Within PET-MAD-S 1.6 (machine-learned potential), SiGe (P-6m2) (-0.75% biaxial strain in the (10-10) plane) is found to have an average volume per atom of 21.2 Å³/atom.
Sn₇S₂Se₂Te₃ (C2/m) (+3% uniaxial strain along [100]) was studied in PET-OMAD-S (machine-learned potential), where its average volume per atom equals 28.0 Å³/atom.